Calculated properties

r2SCAN+D4 gives spinel zinc gallate an E_f of -2.06 eV per atom.

RPA@r2SCAN gives tetragonal GaAlP2 (P-4m2, no. 115) an E_f of -0.67 eV per atom.

PBEsol gives hexagonal CsAcO2 (P6_3/mmc, no. 194) an E_f of -2.60 eV per atom.

vdW-DF2 gives Mg3Rh2Cu (P4/mmm) an E_f of -0.52 eV per atom.

PET-OMat-S (machine-learned potential) predicts that orthorhombic Sc2ZrGa (Pmmm, no. 47) has an E_f of -0.24 eV per atom.

r2SCAN gives rhombohedral Pb2MgSnTe4 (R3m, no. 160) an E_f of -0.55 eV per atom.

r2SCAN+rVV10 predicts that tetragonal WNi2Cu (P4/mmm, no. 123) has an E_f of 0.05 eV per atom.

LDA predicts that tetragonal CaIrRuSi2 (I-4m2, no. 119) (remark: doubtful: it includes the strain energy of another functional's geometry) has an E_f of -0.88 eV per atom.

r2SCAN predicts that orthorhombic BaSrPdAg (Amm2, no. 38) has an E_f of -0.43 eV per atom.

optB88-vdW predicts that tetragonal RbCl2 (I4/mmm, no. 139) has an E_f of -1.62 eV per atom.

LDA gives tetragonal InB4P4Sb (I-4, no. 82) (remark: doubtful: it includes the strain energy of another functional's geometry) an E_f of -0.08 eV per atom.

vdW-DF3-opt2 predicts that CsNaCd2Sb2 (P-3m1) has an E_f of -0.38 eV per atom.

HSE06 gives tetragonal BaLa2Cu (P4mm, no. 99) an E_f of 0.03 eV per atom.

WC gives trigonal HgMg3S2Te2 (P3m1, no. 156) an E_f of -0.91 eV per atom.

WC predicts that tetragonal LaY2Cu (P4mm, no. 99) has an E_f of -0.01 eV per atom.

LDA gives tetragonal CaZn2GeSi (I-4m2, no. 119) an E_f of -0.29 eV per atom.